Simulation summary

MACE-MPA-0+D3(BJ) (machine-learned potential) run on RbZnP (P-6m2) finished: elastic stiffness constant C44 = 16.38 GPa, VRH Poisson's ratio = 0.243, longitudinal sound velocity vl (polycrystalline) = 4.288 km s⁻¹, isotropic aggregate VS = 2.500 km s⁻¹, Debye temperature derived from elastic moduli = 278.5 K
PET-MAD-S 1.6 (machine-learned potential) run on Rb2CaCl2I2 (I4/mmm), +2% biaxial strain in the (001) plane finished: atomic volume = 40 Å^3/atom